Computed values

Task: estimate the DFT-r2SCAN result for Ag4CdFe2SnO8 (space group P1).
Answer: volume 13.6 Å³ per atom

Task: estimate the r2SCAN+rVV10 result for silicon monoselenide (SiSe) (space group C2, No. 5).
Answer: volume 23.7 Å³ per atom

Q: What does DFT-HSE06 give for Tl2MnF6 (space group F-43m)?
A: The volume is 17.5 Å³ per atom.

Task: estimate the DFT-r2SCAN result for V6SnSb (space group Pm-3).
Answer: volume 14.9 Å³ per atom